| compound | space group | theory | result |
|---|---|---|---|
| Fe12 La2 Si7 | P-6 | r²SCAN | net moment 1.3 μB/atom |
| Ir1 Si1 Zr1 | P-62m | r²SCAN | states at the Fermi level per eV per atom of its element (Zr 4d) 0.72; states at the Fermi level per eV per atom of its element (Ir 5d) 0.39; states at the Fermi level per eV per atom of its element (Si 3p) 0.15 |